Calculated properties

With r²SCAN, we obtain for the (100) Cd2SnGeP4 surface (I-4) (8.7-Å-thick slab) a calculated E_g (direct) of 1.032 eV.

Calculations on a neutral vacant Cu site (Va_Cu) (next to 2 Cu, 4 Pt and 6 Zn) in Pt2Cu3Zn3 (Pmmm) (periodic cell with 32 atoms) with HSE yield a N(E) within ~0.4 eV of E_F of 0.241 states/eV per atom.

With DFT-LDA, we obtain for CsGaSe2 (C2/c) a hole effective mass m_h* harmonically averaged over directions of 1.624 m0.

With HSE, we obtain for the (10-10) TiNb2C surface (P63/mmc) (10.6-Å-thick slab) (remark: doubtful: it includes the strain energy of another functional's geometry) a surface energy per unit area of 2.7 J/m².